C-type yttrium sesquioxide, nearest-neighbor Hf_{Y}–F_{O} pair, charge -2, spin 1, on the Y site with 6 O at a mean 2.28 Å, about C1 symmetry, nucleus: Y with 5 O at 2.23 to 2.38 Å, with the most spin; PBEsol on HSE06 geometries (remark: hardly checked against measurements for such a metal; the orbital term is left out, and may be large; the isotropic part lacks core polarization); isotropic ⁸⁹Y hyperfine coupling a: -19.9 MHz; axial ⁸⁹Y hyperfine coupling b (A∥ = a + 2b): -1.92 MHz